Compound & Symmetry & System & Theory & Remark & Result \\
\hline
Pt5SiSb & P4/mmm & structure optimized with r2SCAN & DFT-PBEsol & - & ρ₀λ product along a (constant mean free path approximation) 20.9 ×10⁻¹⁶ Ω m²; (ρ₀λ)_c, constant mean free path 12.0 ×10⁻¹⁶ Ω m²; resistivity scaling figure of merit ρλ (constant-λ approximation, from orientation-averaged σ) 16.8 ×10⁻¹⁶ Ω m² \\
CuHfSiAs & P4/nmm & structure optimized with r2SCAN & LAK & - & ρ₀λ product along a (constant mean free path approximation) 22.9 ×10⁻¹⁶ Ω m²; (ρ₀λ)_c, constant mean free path 75.5 ×10⁻¹⁶ Ω m²; resistivity scaling figure of merit ρλ (constant-λ approximation, from orientation-averaged σ) 29.9 ×10⁻¹⁶ Ω m² \\
Nb2C & P-3m1 & structure optimized with r2SCAN & hybrid DFT (HSE06) & the lattice has imaginary phonons at 295 K in one or more functionals & ρ₀λ product along a (constant mean free path approximation) 25.5 ×10⁻¹⁶ Ω m²; (ρ₀λ)_c, constant mean free path 21.8 ×10⁻¹⁶ Ω m²; resistivity scaling figure of merit ρλ (constant-λ approximation, from orientation-averaged σ) 24.1 ×10⁻¹⁶ Ω m² \\
GaCu2Sr & R-3m & - & hybrid DFT (HSE06) & not checked against measurements & ρ₀λ product along a (constant mean free path approximation) 8.85 ×10⁻¹⁶ Ω m²; (ρ₀λ)_c, constant mean free path 42.7 ×10⁻¹⁶ Ω m²; direction-averaged ρ₀λ product (constant mean free path approximation) 12.0 ×10⁻¹⁶ Ω m² \\
Cs & P6_3/mmc & structure optimized with r2SCAN & hybrid DFT (HSE06) & - & ρ₀λ product along a (constant mean free path approximation) 32.3 ×10⁻¹⁶ Ω m²; (ρ₀λ)_c, constant mean free path 31.7 ×10⁻¹⁶ Ω m²; resistivity scaling figure of merit ρλ (constant-λ approximation, from orientation-averaged σ) 32.1 ×10⁻¹⁶ Ω m² \\
Rh4LuB4 & P4_2/nmc & structure optimized with r2SCAN & LAK & - & ρ₀λ product along a (constant mean free path approximation) 13.5 ×10⁻¹⁶ Ω m²; (ρ₀λ)_c, constant mean free path 14.6 ×10⁻¹⁶ Ω m²; resistivity scaling figure of merit ρλ (constant-λ approximation, from orientation-averaged σ) 13.8 ×10⁻¹⁶ Ω m² \\
AgBiO3 & R-3 & r2SCAN structure & LAK & its Fermi surface is small, so slight doping could change this greatly & ρ₀λ product along a (constant mean free path approximation) 243 ×10⁻¹⁶ Ω m²; (ρ₀λ)_c, constant mean free path 207 ×10⁻¹⁶ Ω m²; resistivity scaling figure of merit ρλ (constant-λ approximation, from orientation-averaged σ) 230 ×10⁻¹⁶ Ω m² \\
Ni2LuGe2 & I4/mmm & - & LAK & not checked against measurements & ρ₀λ product along a (constant mean free path approximation) 12.2 ×10⁻¹⁶ Ω m²; (ρ₀λ)_c, constant mean free path 8.55 ×10⁻¹⁶ Ω m²; direction-averaged ρ₀λ product (constant mean free path approximation) 10.7 ×10⁻¹⁶ Ω m² \\
TiAl2 & I41/amd & r2SCAN structure & DFT (r2SCAN) & - & ρ₀λ product along a (constant mean free path approximation) 17.2 ×10⁻¹⁶ Ω m²; (ρ₀λ)_c, constant mean free path 35.6 ×10⁻¹⁶ Ω m²; resistivity scaling figure of merit ρλ (constant-λ approximation, from orientation-averaged σ) 20.8 ×10⁻¹⁶ Ω m² \\
Cu3SbSe4 & I-42m & structure optimized with r2SCAN & hybrid DFT (HSE06) & its Fermi surface is small, so slight doping could change this greatly & ρ₀λ product along a (constant mean free path approximation) 433 ×10⁻¹⁶ Ω m²; (ρ₀λ)_c, constant mean free path 513 ×10⁻¹⁶ Ω m²; resistivity scaling figure of merit ρλ (constant-λ approximation, from orientation-averaged σ) 457 ×10⁻¹⁶ Ω m² \\
Y3Rh3Ga8 & Immm & r2SCAN structure, axes a < b < c & DFT (r2SCAN) & - & ρ₀λ product along a (constant mean free path approximation) 18.9 ×10⁻¹⁶ Ω m²; b-axis ρ₀λ figure of merit in the constant-mean-free-path approximation 16.3 ×10⁻¹⁶ Ω m²; (ρ₀λ)_c, constant mean free path 30.7 ×10⁻¹⁶ Ω m²; resistivity scaling figure of merit ρλ (constant-λ approximation, from orientation-averaged σ) 20.4 ×10⁻¹⁶ Ω m² \\
Ni4LuP2 & P4_2/mnm & structure optimized with r2SCAN & DFT-PBEsol & - & ρ₀λ product along a (constant mean free path approximation) 20.1 ×10⁻¹⁶ Ω m²; (ρ₀λ)_c, constant mean free path 12.4 ×10⁻¹⁶ Ω m²; resistivity scaling figure of merit ρλ (constant-λ approximation, from orientation-averaged σ) 16.7 ×10⁻¹⁶ Ω m² \\
Be5Hf & P6/mmm & structure optimized with r2SCAN & LAK & - & ρ₀λ product along a (constant mean free path approximation) 16.5 ×10⁻¹⁶ Ω m²; (ρ₀λ)_c, constant mean free path 21.9 ×10⁻¹⁶ Ω m²; resistivity scaling figure of merit ρλ (constant-λ approximation, from orientation-averaged σ) 18.0 ×10⁻¹⁶ Ω m² \\
Sn5Rh6B2 & P-62m & structure optimized with r2SCAN & DFT (r2SCAN) & - & ρ₀λ product along a (constant mean free path approximation) 24.7 ×10⁻¹⁶ Ω m²; (ρ₀λ)_c, constant mean free path 21.2 ×10⁻¹⁶ Ω m²; resistivity scaling figure of merit ρλ (constant-λ approximation, from orientation-averaged σ) 23.4 ×10⁻¹⁶ Ω m² \\
SnBa & Cmcm & r2SCAN-relaxed structure, c < a < b & hybrid DFT (HSE06) & - & ρ₀λ product along a (constant mean free path approximation) 85.5 ×10⁻¹⁶ Ω m²; b-axis ρ₀λ figure of merit in the constant-mean-free-path approximation 259 ×10⁻¹⁶ Ω m²; (ρ₀λ)_c, constant mean free path 54.5 ×10⁻¹⁶ Ω m²; resistivity scaling figure of merit ρλ (constant-λ approximation, from orientation-averaged σ) 88.5 ×10⁻¹⁶ Ω m² \\
Zn2Ca & Imma & r2SCAN-optimized geometry with lattice parameters a < b < c & hybrid DFT (HSE06) & - & ρ₀λ product along a (constant mean free path approximation) 13.6 ×10⁻¹⁶ Ω m²; b-axis ρ₀λ figure of merit in the constant-mean-free-path approximation 16.4 ×10⁻¹⁶ Ω m²; (ρ₀λ)_c, constant mean free path 14.4 ×10⁻¹⁶ Ω m²; resistivity scaling figure of merit ρλ (constant-λ approximation, from orientation-averaged σ) 14.7 ×10⁻¹⁶ Ω m² \\
MoTaN & P4/nmm & - & r2SCAN+SOC & not checked against measurements; the lattice has imaginary phonons at 295 K in one or more functionals & ρ₀λ product along a (constant mean free path approximation) 9.66 ×10⁻¹⁶ Ω m²; (ρ₀λ)_c, constant mean free path 94.1 ×10⁻¹⁶ Ω m²; direction-averaged ρ₀λ product (constant mean free path approximation) 13.8 ×10⁻¹⁶ Ω m² \\
Al2RhLi & Fm-3m & - & r2SCAN+SOC & not checked against measurements & ρ₀λ product (constant mean free path approximation) 8.43 ×10⁻¹⁶ Ω m² \\
In2PdCa & Cmcm & r2SCAN-relaxed structure, a < c < b & LAK & - & ρ₀λ product along a (constant mean free path approximation) 15.8 ×10⁻¹⁶ Ω m²; b-axis ρ₀λ figure of merit in the constant-mean-free-path approximation 20.6 ×10⁻¹⁶ Ω m²; (ρ₀λ)_c, constant mean free path 12.6 ×10⁻¹⁶ Ω m²; resistivity scaling figure of merit ρλ (constant-λ approximation, from orientation-averaged σ) 15.7 ×10⁻¹⁶ Ω m² \\
Ru4LaB4 & P4_2/n & structure optimized with r2SCAN & DFT-PBEsol & - & ρ₀λ product along a (constant mean free path approximation) 21.4 ×10⁻¹⁶ Ω m²; (ρ₀λ)_c, constant mean free path 14.3 ×10⁻¹⁶ Ω m²; resistivity scaling figure of merit ρλ (constant-λ approximation, from orientation-averaged σ) 18.4 ×10⁻¹⁶ Ω m² \\
Rh2YSi2 & I4/mmm & - & RPBE & not checked against measurements & ρ₀λ product along a (constant mean free path approximation) 18.9 ×10⁻¹⁶ Ω m²; (ρ₀λ)_c, constant mean free path 11.4 ×10⁻¹⁶ Ω m²; direction-averaged ρ₀λ product (constant mean free path approximation) 15.5 ×10⁻¹⁶ Ω m² \\
SrAu3Al2 & Pnma & r2SCAN structure, axes b < c < a & hybrid DFT (HSE06) & - & ρ₀λ product along a (constant mean free path approximation) 25.5 ×10⁻¹⁶ Ω m²; b-axis ρ₀λ figure of merit in the constant-mean-free-path approximation 19.1 ×10⁻¹⁶ Ω m²; (ρ₀λ)_c, constant mean free path 22.8 ×10⁻¹⁶ Ω m²; resistivity scaling figure of merit ρλ (constant-λ approximation, from orientation-averaged σ) 22.1 ×10⁻¹⁶ Ω m² \\
NiAs-type SnCu & - & - & RPBE & not checked against measurements & ρ₀λ product along a (constant mean free path approximation) 8.79 ×10⁻¹⁶ Ω m²; (ρ₀λ)_c, constant mean free path 10.5 ×10⁻¹⁶ Ω m²; direction-averaged ρ₀λ product (constant mean free path approximation) 9.28 ×10⁻¹⁶ Ω m² \\
AlLa & Cmcm & crystal structure from r²SCAN, lattice constants ordered c < b < a & DFT (r2SCAN) & - & ρ₀λ product along a (constant mean free path approximation) 53.8 ×10⁻¹⁶ Ω m²; b-axis ρ₀λ figure of merit in the constant-mean-free-path approximation 35.8 ×10⁻¹⁶ Ω m²; (ρ₀λ)_c, constant mean free path 25.7 ×10⁻¹⁶ Ω m²; resistivity scaling figure of merit ρλ (constant-λ approximation, from orientation-averaged σ) 35.1 ×10⁻¹⁶ Ω m² \\